Computed values

La2Co3CuAs4 (No. 115), aluminum replacing arsenic (site 2 of 3), 5% Al by r2SCAN+rVV10 → density of states within about 0.4 eV of the Fermi energy 0.432 states/eV per atom, spin polarization P close to the Fermi level -5.72 %, total magnetic moment per cell 6.781 Bohr magnetons, maximum spin magnetic moment on a single atom 1.677 Bohr magnetons
WCo5 (P-62m), (10-10) surface, 3.8 Å film by r2SCAN → density of states within about 0.2 eV of the Fermi energy 1.108 states/eV per atom, spin polarization P close to the Fermi level -15.92 %, maximum spin magnetic moment on a single atom 1.955 Bohr magnetons
SrCuZn3 (100) (No. 63), 6.0 Å film by HSEsol → work function 3.4 eV
CaB12Sn (No. 225), neutral native tin interstitial, 56-atom cell, from the pure elements by PET-OMAD-S (machine-learned potential) → E_f 4.6 eV